[r2SCAN+rVV10] amorphous Si0.875H0.125 (2.4 g/cc) (remark: a learned potential made the glass): Cahill-Pohl minimum thermal conductivity at 300 K = 1.1 W/(m K), Cahill-Pohl minimum thermal conductivity at high temperature = 1.4 W/(m K), longitudinal speed of sound = 7.74 km/s, transverse speed of sound = 4.30 km/s
[r2SCAN+rVV10] amorphous Si0.57N0.13H0.3 (2.088 g/cc) (remark: a learned potential made the glass): Young's modulus = 79.302 GPa, mean coordination = 3.809, mean bond length = 2.169 Å, formation energy = -0.074 eV/atom, pressure = 1.005 GPa
[r2SCAN+rVV10] amorphous Ga2O3-SnO2-In2O3-ZnO (molar ratio 25:33.3:13.9:27.8) (remark: a learned potential made the glass; this method failed its lab check; its conductivities tend to be low): Allen-Feldman thermal conductivity (100 K) = 0.447 W/(m K), Allen-Feldman thermal conductivity (150 K) = 0.587 W/(m K), Allen-Feldman thermal conductivity (200 K) = 0.683 W/(m K), Allen-Feldman thermal conductivity (250 K) = 0.749 W/(m K), Allen-Feldman thermal conductivity (400 K) = 0.853 W/(m K), Allen-Feldman thermal conductivity (500 K) = 0.884 W/(m K)
[r2SCAN+rVV10] amorphous Ge46Ga12Sb11Se31 (remark: a learned potential made the glass): density = 5.10 g/cm³
[HSE06 hybrid DFT] amorphous O75W25, point defect Ce_W (remark: this method missed its lab check; a learned potential made the glass; often inside a band): standard deviation over sites of the vertical level above valence band (charge -2 to -3) = 0.13 eV
[r2SCAN meta-GGA] amorphous Fe80B8Si7P5 (remark: a learned potential made the glass): density = 7.15 g/cm³
[r2SCAN+rVV10] amorphous Te41Ge32Sb27 (remark: a learned potential made the glass; this method failed its lab check; its conductivities tend to be low): Allen-Feldman thermal conductivity at 300 K = 0.153 W/(m K), thermal diffusivity at 300 K = 0.121 mm²/s
[r2SCAN+rVV10] amorphous In2O3-Al2O3-SnO2 (16.5 mol% SnO2 and 10.1 mol% Al2O3, balance In2O3) (remark: a learned potential made the glass): Cahill-Pohl minimum thermal conductivity at 300 K = 0.92 W/(m K), Cahill-Pohl minimum thermal conductivity at high temperature = 1.0 W/(m K), longitudinal speed of sound = 5.12 km/s, transverse speed of sound = 2.61 km/s
[r2SCAN meta-GGA] amorphous Ni44Au31P25 (remark: a learned potential made the glass; the alloy has partly unmixed; not converged): thermopower at 300 K = 0.2 μV/K
[r2SCAN+rVV10] amorphous C (3.079 g/cc) (remark: a learned potential made the glass): harmonic heat capacity (100 K) = 0.0497 J/(g K), harmonic heat capacity (150 K) = 0.153 J/(g K), harmonic heat capacity (200 K) = 0.301 J/(g K), harmonic heat capacity (250 K) = 0.470 J/(g K), harmonic heat capacity (300 K) = 0.645 J/(g K), harmonic heat capacity (400 K) = 0.962 J/(g K)
[r2SCAN+rVV10] amorphous ZnO-GeO2-WO3-In2O3 (molar ratio 45.4:30.9:20.6:3.1) (remark: a learned potential made the glass): Cahill-Pohl minimum thermal conductivity at 300 K = 0.75 W/(m K), Cahill-Pohl minimum thermal conductivity at high temperature = 0.81 W/(m K), longitudinal speed of sound = 4.02 km/s, transverse speed of sound = 2.09 km/s
[r2SCAN+rVV10] amorphous Se40Te35Ge15P10 (remark: a learned potential made the glass; its conductivities tend to be high): Cahill-Pohl minimum thermal conductivity at 300 K = 0.24 W/(m K), Cahill-Pohl minimum thermal conductivity at high temperature = 0.25 W/(m K), longitudinal speed of sound = 2.17 km/s, transverse speed of sound = 1.18 km/s
[r2SCAN+rVV10] amorphous Te53Ge25Ga22 (remark: a learned potential made the glass; its conductivities tend to be high): Cahill-Pohl minimum thermal conductivity at 300 K = 0.31 W/(m K), Cahill-Pohl minimum thermal conductivity at high temperature = 0.32 W/(m K), longitudinal speed of sound = 2.70 km/s, transverse speed of sound = 1.51 km/s
[r2SCAN+D3] amorphous Te72.2Ge13Se9.8Si5 (remark: a learned potential made the glass): formation energy = 0.030 eV/atom
[r2SCAN+rVV10] amorphous ZrO2-Y2O3-Ta2O5 (molar ratio 74.2:19.5:6.3) (remark: a learned potential made the glass): electronic dielectric constant = 4.44, static dielectric constant = 23.6
[r2SCAN meta-GGA] amorphous Si0.48Y0.31La0.13Ti0.08O1.04N0.49 (remark: a learned potential made the glass): formation energy = -2.692 eV/atom
[r2SCAN+rVV10] amorphous Se45Ge34Ga21 (remark: a learned potential made the glass): density = 4.940 g/cm³, Young's modulus = 46.396 GPa, mean coordination = 3.317, mean bond length = 2.478 Å, formation energy = -0.276 eV/atom
[r2SCAN+rVV10] amorphous Ge40S35As25 (remark: a learned potential made the glass): density = 4.04 g/cm³
[r2SCAN meta-GGA] amorphous Hf65Al30Sr5 oxide (remark: a learned potential made the glass): static dielectric constant = 15.276
[r2SCAN+rVV10] amorphous SiO2-SrO-K2O (molar ratio 68.5:22.8:8.7) (remark: a learned potential made the glass): mean Born charge (K) = 1.19 e, mean Born charge (O) = -1.69 e, mean Born charge (Si) = 3.06 e, mean Born charge (Sr) = 2.39 e
[HSE06 hybrid DFT] amorphous O66.67Te33.33, point defect Si_Te (remark: this method failed its lab check; a learned potential made the glass; the carrier often lies away from the defect): standard deviation over sites of the transition level above valence band (+1/0) = 0.24 eV, standard deviation over sites of the transition level above valence band (0/-1) = 0.10 eV, standard deviation over sites of the transition level above valence band (-1/-2) = 0.39 eV, standard deviation over sites of the transition level above valence band (0/-2) = 0.21 eV
[r2SCAN with HSE06's shift] amorphous Ta2O5-ZrO2 (molar ratio 41.8:58.2) (remark: a learned potential made the glass): calculated Tauc gap = 4.768 eV, refractive index at 633 nm = 2.134
[r2SCAN+rVV10] amorphous Se53Ge39S8 (remark: a learned potential made the glass; this method failed its lab check; its conductivities tend to be low): Allen-Feldman thermal conductivity (100 K) = 0.151 W/(m K), Allen-Feldman thermal conductivity (150 K) = 0.163 W/(m K), Allen-Feldman thermal conductivity (200 K) = 0.168 W/(m K), Allen-Feldman thermal conductivity (250 K) = 0.170 W/(m K), Allen-Feldman thermal conductivity (400 K) = 0.174 W/(m K), Allen-Feldman thermal conductivity (500 K) = 0.174 W/(m K)
[r2SCAN with HSE06's shift] amorphous SiO2-Y2O3 (molar ratio 78.8:21.2) (remark: a learned potential made the glass): calculated Tauc gap = 6.692 eV, refractive index at 633 nm = 1.676